rev-vdW-DF2 run on dimerized Si(100)-(2×1) slab with one Si–OH and one Si–H bond per dimer (all Si–OH on the same side of the row), band of the symmetric Mo-O stretch of O bonded to Mo and Si (mixed with the Si-O stretch of O bonded to Mo and Si; one mode per cell) at the reacting site after the step O-H* + O-MoO2Cl* → (O)2MoO2* + HCl (earlier: MoO2Cl2 binds at O-H and loses Cl as HCl), 1.2 nm² supercell (remark: the product may have lower forms) finished: avg. bond length (stretching bonds) = 1.894 angstrom
PBEsol run on OH-terminated α-cristobalite SiO₂(101) with 4.9 single Si-OH groups per nm², band of the O-H stretch of OH bonded to Si (one mode per cell) at the reacting site after the step O-SiMe3* + BCl3 → O-BCl2* + SiMe3Cl (earlier: SiMe3(NMe2) binds at O-H and loses NMe2 as HNMe2), 1.6 nm² supercell (remark: the product may have lower forms) finished: avg. bond length (stretching bonds) = 0.973 angstrom